| formula | symmetry | method | remark | result |
|---|---|---|---|---|
| CaMgC3 | #31 | PBEsol | doubtful: the cell and its end members may not have kept one structure | energy of mixing from Mg2C3 and Ca2C3 in the Pnnm structure 18.46 meV/atom |
| FeCoNi3 | Cmcm | HISS | - | calculated band gap 0.00 eV |